| crystal | system | theory | remark | ¹¹⁵In NMR quadrupolar coupling parameter C_Q [MHz] | asymmetry parameter of the nuclear quadrupole interaction |
|---|---|---|---|---|---|
| a-InGaZnO (In:Ga:Zn = 3:2:1) | In atom (bonded to 5 O; 3.42 Å from the defect) at interstitial H (charge +1; as a hydroxyl; nearest metals Ga at 2.4 Å, Zn at 2.7 Å, In at 2.7 Å, Ga at 2.8 Å and In at 3.2 Å) | DFT (r2SCAN) | such values missed their lab check, which had only other elements; a learned potential made the glass | -296 | 0.15 |